First-principles data

r2SCAN predicts that a neutral Zr vacancy in Co2ZrAl [Fm-3m] (Zr-rich) has a formation enthalpy of 4.37 eV. r2SCAN gives a neutral copper monovacancy (VCu) in NiCu2Zn [#123] (Cu-rich) a formation enthalpy of 1.17 eV. HSE06 gives the (110) surface of ordered Ba0.875Sr0.125TiO3 [#107] (terminated by a half-occupied layer of O over Ba3SrTi4O4, from the bulk band edges) an ionization potential (IP) of 6.95 eV. r2SCAN predicts that a chemically disordered alloy of CoxRu1−xGa (x = 0.733) [#221] has a volume per atom of 12.2 A^3/atom. r2SCAN predicts that the (111) surface of L21 Ni2NbAl (terminated by Ni over Nb and, on the other side, terminated by Al over Ni) has a surface energy γ̄ (mean of top and bottom surfaces) of 2.39 J m⁻² and an average isotropic surface stress (positive = tensile) of 0.4 N/m. HSE06 gives the (100) surface of LiCa4B3N6 [#229] (terminated by a half-occupied layer of Ca over N, from the bulk band edges) an EA of -0.67 eV. r2SCAN predicts that the (01-11) surface of Ba3CaRu2O9 [P-3m1] (ending in Ba2O (out of Ba3O) over O, from the bulk band edges) has an EA of 1.80 eV. HSE06 gives the hafnium–vacancy complex (HfAl–VAl) in theta-Al2O3 a net spin moment at charge -1 of 1 μB and a net spin moment at charge -2 of 0 μB. HSE06 predicts that Na2HfI6 [#148] has a calculated monolayer energy gap of 3.39 eV. HSE06 predicts that the (100) surface of Bi12SiO20 [#197] (terminated by 2 O over Bi2O2, from the bulk band edges) has an ionization potential (IP) of 6.42 eV. r2SCAN gives the (010) surface of Ca2InN [#63] (terminated by a half-occupied layer of In over In and, on the other side, terminated by a half-occupied layer of In over Ca) a surface energy γ̄ (mean of top and bottom surfaces) of 1.03 J m⁻² and an average isotropic surface stress (positive = tensile) of 0.2 N/m. HSE06 gives the (101) surface of MgZnPtO4 [#74] (terminated by a half-occupied layer of Mg over Zn, from the bulk band edges) an EA of 2.23 eV.